Q: What does vdW-DF-cx give for IrTeI in P3m1?
A: The density is 9.14 g/cm³ and the energy above competing phases is 71 meV/atom.

Task: estimate the r²SCAN+rVV10 result for YAlO3 in R-3c.
Answer: density 5.43 g/cm³, energy above competing phases 24 meV/atom and cohesive energy 7.00 eV/atom
Experiment gives YAlO3 (perovskite, Pnma) a density of 5.37 g/cm³ (single crystal).

Task: estimate the r²SCAN result for fcc actinium.
Answer: density 8.15 g/cm³, energy above competing phases 18 meV/atom, cohesive energy 3.52 eV/atom and states at Fermi level 1.91 per eV per atom
As measured, Ac (fcc, Fm-3m) has a density of 10060 kg/m³, or 10.06 g/cm³.

Q: What does r²SCAN give for Pd2Pt3Ga in C2/m?
A: The density is 16.05 g/cm³, the energy above competing phases is 47 meV/atom, the cohesive energy is 4.97 eV/atom and the states at Fermi level is 0.89 per eV per atom.

Task: estimate the r²SCAN+rVV10 result for Ba8Ge8H3 in Cmm2.
Answer: density 5.20 g/cm³, energy above competing phases 34 meV/atom, cohesive energy 3.69 eV/atom and states at Fermi level 0.41 per eV per atom

Task: estimate the r²SCAN+rVV10 result for HfGeN2 in R3m.
Answer: density 8.24 g/cm³, energy above competing phases 440 meV/atom and cohesive energy 5.85 eV/atom

Q: What does r²SCAN+rVV10 give for niobium oxide dichloride (NbOCl2) in C2/m?
A: The density is 3.73 g/cm³, the energy above competing phases is -35 meV/atom and the cohesive energy is 5.19 eV/atom.

Q: What does r²SCAN give for KCu4S3 in P4/mmm?
A: The density is 4.68 g/cm³, the energy above competing phases is 3 meV/atom, the cohesive energy is 3.68 eV/atom and the states at Fermi level is 0.42 per eV per atom.
As measured, it has a density of 4.565 g/cm³ (tetragonal, X-ray density).